Computed values

B2GP-PLYP-D3(BJ)//ωB97X-D3(BJ) predicts that the gas-phase dissociative electron attachment e⁻ + BMe2(OiPr) → BMe(OiPr) + CH3⁻ (remark: not checked against measurements) has a minimum energy thermochemically required for the reaction at 0 K of 4.30 eV.

PBE0-D3(BJ)//ωB97X-D3(BJ) predicts that the gas-phase dissociative ionization e⁻ + TiMe → Ti⁺ + CH3 + 2 e⁻ (remark: not checked against measurements) has a minimum energy thermochemically required for the reaction at 0 K of 8.90 eV.

r2SCAN-D4//ωB97X-D3(BJ) predicts that the reaction MgCl(NH2)(g) + e⁻ → Mg(NH2)⁻(g) + Cl(g) (remark: not checked against measurements) has a minimum energy thermochemically required for the reaction at 0 K of 3.87 eV.

CCSD(T)//ωB97X-D3(BJ) predicts that the gas-phase dissociative ionization e⁻ + Mo(NCMe)2 → Mo(NCMe) + MeCN⁺ + 2 e⁻ (NCMe: acetonitrile) (remark: not checked against measurements) has a minimum energy thermochemically required for the reaction at 0 K of 12.59 eV.